First-principles data

Crystal	Space group	Case	Theory	Calculated energy gap [eV]
PtSeO4	Cmcm	at 2.5 GPa	evGW@r²SCAN	1.72
Sn$_{4}$H$_{8}$N$_{2}$S$_{2}$	C2/c, #15	under biaxial strain of -2% in the (001) plane	DSH	3.23